Simulation summary

Task: estimate the r²SCAN molecular dynamics result for the recoil ejection of MoF from the surface of initially clean Mo(110) surface with F at a coverage of 7.2 × 10¹⁴ cm⁻² (kick along the outward normal to the group MoF as a whole with ligands that it shared with its neighbours, which has 10 Mo-Mo, 1 Mo-F and 2 F-Mo bonds to the surface and whose Mo lies 1.40 Å below the highest atom, 0.84 nm² cell at 0 K, one trajectory after a recoil of 9.206 eV).
Answer: Ek of MoF normal to the surface (t = 158.82 fs) 0.77 eV, Ek of MoF normal to the surface (t = 211.13 fs) 0.42 eV and Ek of MoF normal to the surface (t = 279.78 fs) 0.24 eV